Simulation summary

1. gaseous SiH3(NsBu2), name: (di-sec-butylamino)silane (DSBAS): G0W0@ωB97X-D3(BJ)//ωB97X-D3(BJ) (remark: not checked against measurements) vertical ionization energy from occupied level 17 (counted from the HOMO, degenerate levels as one) 20.7 eV, vertical ionization energy from occupied level 18 (counted from the HOMO, degenerate levels as one) 21.1 eV, vertical ionization energy from occupied level 19 (counted from the HOMO, degenerate levels as one) 23.2 eV, vertical ionization energy from occupied level 20 (counted from the HOMO, degenerate levels as one) 24.2 eV, vertical ionization energy from occupied level 21 (counted from the HOMO, degenerate levels as one) 25.3 eV, vertical ionization energy from occupied level 22 (counted from the HOMO, degenerate levels as one) 27.7 eV
2. MgZn3Se4 [P-43m], interstitial Ta, an ordered alloy, in the growth that favours it most, with chemical potentials relative to the elements of -0.06 eV for Ta: r2SCAN with HSE06 band edges (remark: a lower state may be missing; not checked against measurements) defect formation energy at the valence band maximum (q = +2) 0.87 eV, defect formation energy at the valence band maximum (q = +1) 2.83 eV, defect formation energy at the valence band maximum (q = 0) 5.36 eV, defect formation energy at the valence band maximum (q = -1) 7.80 eV, defect formation energy E^f for a mid-gap Fermi level 3.51 eV
3. outward O diffusion at NiSi(010) (Ni/Si termination), axes b < a < c, outward move of the weakest-bound O from an adlayer of 10.4 atoms/nm² (6 per cell), from its most stable site no more than 2.15 Å below the surface to the most stable surface site, other O atoms left on the surface: BEEF-vdW on rescaled rev-vdW-DF2 geometries (remark: not checked against measurements; a whole plane shifted sideways, so it may depend on the slab's size; metastable, as a structure with another adatom moved lies lower) overall energy barrier without zero-point correction 1.10 eV
4. cubic CdMg<sub>3</sub>Te<sub>4</sub> [P-43m], Re<sub>Mg</sub> defect, ordered alloy: r2SCAN+rVV10 with HSE06 band edges zero-phonon line for electron capture in charge state +2 2.13 eV, relaxation energy for electron capture in charge state +2 0.19 eV, average phonon energy for electron capture in charge state +2 25 meV, lower bound to the Huang-Rhys S factor for electron capture at a centre in charge state +2 7.7, classical electron capture barrier for charge state +2 4.91 eV, PL FWHM (300 K, electron capture, initial charge +2) 0.24 eV
5. O vacancy near the interface between amorphous HfO<sub>2</sub> and monolayer MoS<sub>2</sub>, HfO<sub>2</sub> on top, at a depth of 6.1 Å in amorphous HfO<sub>2</sub> from interface 2, 3-fold coordinated by Hf: r2SCAN+rVV10 (remark: one site in one model; one charge is only metastable; not converged with the cell's size; a lower structure may be missing; the same calculation in HSE06 missed its lab check) E(+2/+1) − E<sub>v</sub>, 1L-MoS<sub>2</sub> 3.27 eV
6. Hf–O bond cleavage by HF in the hafnium silicate cluster model Hf(OSiH<sub>3</sub>)<sub>2</sub>(OH)-OSiH<sub>3</sub> in aqueous solution, 3 additional explicit water molecules, 1 M etchant, pathway in which the metal first binds the incoming group: r2SCAN-D4/SMD//B3LYP-D4 (remark: this method missed its lab check; the change with temperature is unreliable; the metal has fewer neighbors than in many solids, so may react far more easily than its film; the metal may hold too few waters; ωB97M-V's barriers on metals are below measured ones; forms with a further bridge, which can be much lower, were left out) base-10 logarithm of the per-bond Eyring rate in s⁻¹ at 80 °C and an etchant concentration of 1 mol L⁻¹ 3.8
7. interstitial La in amorphous MgSiO<sub>3</sub>, lowest-energy site per supercell, averaged over supercells: PBEsol on r2SCAN geometries (remark: not checked against measurements; a learned potential made the glass; a charge between them is left out, as it didn't stay on the guest) transition level ε(3+/+) measured from the VBM 2.97 eV
8. HBr on β-Si<sub>3</sub>N<sub>4</sub>(0001) with 6.0 H atoms bonded to surface Si and 6.0 NH groups per nm², coverage 0.67 per nm², reacted: split into Br (unbound) and H (on N), 1 Br-H bond opened: ωB97M-V//r2SCAN+rVV10 (remark: not checked against measurements; other products may be lower) reactive adsorption energy E<sub>ads</sub> vs. gas-phase adsorbate (more negative = stronger binding) -0.59 eV